compound	symmetry	method	product of resistivity and electron mean free path along the least favourable axis [×10⁻¹⁶ Ω m²]
Ag6 Al6 Y1	Immm	DFT (r2SCAN)	20.5